Compound, Symmetry, Theory, ΔHf [eV per atom]
Si3Ge5, P-43m, PBEsol, 0.02